Co2ZnGa in I4/mmm / DFT-r2SCAN / distance between the nearest cobalt and gallium atoms: 2.48 Å / distance between the nearest cobalt and zinc atoms: 2.48 Å
SrMn2(PO4)2 in P-1 / r2SCAN+U / distance between the nearest phosphorus and oxygen atoms: 1.50 Å / distance between the nearest manganese and oxygen atoms: 2.08 Å / distance between the nearest strontium and oxygen atoms: 2.38 Å
BaSrPtAu in P3m1 / DFT-r2SCAN / distance between the nearest platinum and gold atoms: 2.72 Å / distance between the nearest strontium and platinum atoms: 3.19 Å / distance between the nearest barium and platinum atoms: 3.21 Å
Eu5Ge3 in I4/mcm / DFT-r2SCAN / minimum Ge–Ge interatomic distance: 2.57 Å / distance between the nearest europium and germanium atoms: 3.17 Å
Y2Ni5Ge3 in Cmc21 / DFT-r2SCAN / distance between the nearest nickel and germanium atoms: 2.27 Å / distance between the nearest yttrium and nickel atoms: 2.88 Å / distance between the nearest yttrium and germanium atoms: 2.90 Å
YCo3Si2 in Imma / DFT-r2SCAN / distance between the nearest cobalt and silicon atoms: 2.27 Å / distance between the nearest yttrium and cobalt atoms: 2.94 Å
Fe3Co8Ga5 in R-3m / DFT-r2SCAN / distance between the nearest cobalt and gallium atoms: 2.42 Å / distance between the nearest iron and cobalt atoms: 2.45 Å
ScNiAl3 in Pnma / DFT-r2SCAN / distance between the nearest nickel and aluminum atoms: 2.34 Å / distance between the nearest scandium and nickel atoms: 2.94 Å
BaMnCoAs2 in I-4m2 / DFT-r2SCAN / distance between the nearest cobalt and arsenic atoms: 2.47 Å / distance between the nearest manganese and arsenic atoms: 2.47 Å / distance between the nearest barium and arsenic atoms: 3.46 Å
BaSbSe3 in P21/c / r2SCAN+rVV10 / distance between the nearest antimony and selenium atoms: 2.62 Å / distance between the nearest barium and selenium atoms: 3.23 Å
CoRhIr4 in Pmmn / DFT-r2SCAN / distance between the nearest cobalt and iridium atoms: 2.66 Å / minimum Ir–Ir interatomic distance: 2.66 Å / distance between the nearest rhodium and iridium atoms: 2.68 Å
Cs2GaF5 in P4/mmm / DFT-r2SCAN / distance between the nearest gallium and fluorine atoms: 1.87 Å / distance between the nearest cesium and fluorine atoms: 3.10 Å
K4VF6 in R-3c / r2SCAN+U / distance between the nearest vanadium and fluorine atoms: 2.10 Å / distance between the nearest potassium and fluorine atoms: 2.57 Å
Rb2MoIBr5 in I4mm / r2SCAN+U+rVV10 / distance between the nearest molybdenum and bromine atoms: 2.54 Å / distance between the nearest molybdenum and iodine atoms: 2.79 Å / distance between the nearest rubidium and iodine atoms: 3.68 Å
TiOS in P21/m / r2SCAN+rVV10 / distance between the nearest titanium and oxygen atoms: 1.93 Å / distance between the nearest titanium and sulfur atoms: 2.38 Å
Na2Sr6Rh in Fm-3m / DFT-r2SCAN / distance between the nearest strontium and rhodium atoms: 2.91 Å / distance between the nearest sodium and strontium atoms: 4.22 Å